r2SCAN+rVV10 gives a 2-atom Sn cluster on bare TiN(111), ending in Ti (lowest form found, unreacted with the surface) (remark: this method missed its lab check; the program warned about an electronic state; the slab's magnetism may be an artefact) an energy gain per atom on clustering of isolated adatoms (positive if clustering is favorable) of 0.16 eV, a binding energy of one atom to the rest of the adsorbed cluster, relative to an isolated adatom (positive if bound) of 0.33 eV and a cluster binding energy per atom with respect to atoms in vacuum (> 0 if bound) of 4.69 eV.
r2SCAN+rVV10 gives a 6-atom Ru cluster on CH₃-terminated Si(111), with one CH₃ per top-layer Si atom (most favorable adsorption geometry found, cluster unreacted with the surface) (remark: this method missed its lab check; may include a change of the surface itself; an atom lies within the surface; includes the cost of raising sunken adatoms to the surface) an energy gain per atom on clustering of isolated adatoms (positive if clustering is favorable) of -1.39 eV and a binding energy of one atom to the rest of the adsorbed cluster, relative to an isolated adatom (positive if bound) of -0.05 eV.
DFT (PBEsol) predicts that Pd_3 cluster on the bare (0001) surface of θ-TaN with Ta as the outermost layer (most favorable adsorption geometry found, cluster unreacted with the surface) (remark: the same calculation in r2SCAN+rVV10 missed its lab check) has an energy gain per atom on clustering of isolated adatoms (positive if clustering is favorable) of 0.04 eV, a binding energy of one atom to the rest of the adsorbed cluster, relative to an isolated adatom (positive if bound) of 0.11 eV, an E_form per atom (vs. bulk metal) of -1.01 eV and a cluster binding energy per atom with respect to atoms in vacuum (> 0 if bound) of 5.45 eV.
r2SCAN+rVV10 predicts that the Ag_3 cluster on a 1T-HfS₂ monolayer (most favorable adsorption geometry found, cluster unreacted with the surface) (remark: this method missed its lab check) has an energy gain per atom on clustering of isolated adatoms (positive if clustering is favorable) of 0.40 eV, a binding energy of one atom to the rest of the adsorbed cluster, relative to an isolated adatom (positive if bound) of 1.23 eV, an E_form per atom (vs. bulk metal) of 1.29 eV and a cluster binding energy per atom with respect to atoms in vacuum (> 0 if bound) of 1.88 eV.
rev-vdW-DF2 gives 4-atom In cluster on α-SiO₂(101) (cristobalite) with a surface F density of 4.9 nm⁻² (most favorable adsorption geometry found, cluster unreacted with the surface) (remark: the same calculation in r2SCAN+rVV10 missed its lab check) an energy gain per atom on clustering of isolated adatoms (positive if clustering is favorable) of 1.06 eV, a cluster binding energy per atom with respect to atoms in vacuum (> 0 if bound) of 1.33 eV and a ΔE of fission into supported clusters of size 2 and 2 of 2.00 eV.
rev-vdW-DF2 predicts that a 5-atom Sb cluster on bare α-Al2O3(0001) (lowest form found, unreacted with the surface) (remark: the same calculation in r2SCAN+rVV10 missed its lab check; the flat form isn't level) has an energy gain per atom on clustering of isolated adatoms (positive if clustering is favorable) of 1.36 eV, a binding energy of one atom to the rest of the adsorbed cluster, relative to an isolated adatom (positive if bound) of 1.09 eV, a cluster binding energy per atom with respect to atoms in vacuum (> 0 if bound) of 2.59 eV and a ΔE of fission into supported clusters of size 3 and 2 of 0.92 eV.
RPBE predicts that Ag_4 cluster adsorbed on W(110) (most favorable adsorption geometry found, cluster unreacted with the surface) (remark: the same calculation in r2SCAN+rVV10 missed its lab check) has an energy gain per atom on clustering of isolated adatoms (positive if clustering is favorable) of 0.01 eV, a binding energy of one atom to the rest of the adsorbed cluster, relative to an isolated adatom (positive if bound) of 0.03 eV, an E_form per atom (vs. bulk metal) of -0.31 eV, a cluster binding energy per atom with respect to atoms in vacuum (> 0 if bound) of 2.32 eV and a ΔE of fission into supported clusters of size 2 and 2 of -0.01 eV.
rev-vdW-DF2 predicts that a 2-atom aluminum nucleus on the graphene surface (most favorable adsorption geometry found, cluster unreacted with the surface) (remark: the same calculation in r2SCAN+rVV10 missed its lab check) has an energy gain per atom on clustering of isolated adatoms (positive if clustering is favorable) of 0.05 eV, a binding energy of one atom to the rest of the adsorbed cluster, relative to an isolated adatom (positive if bound) of 0.10 eV, an E_form per atom (vs. bulk metal) of 2.19 eV and a cluster binding energy per atom with respect to atoms in vacuum (> 0 if bound) of 1.16 eV.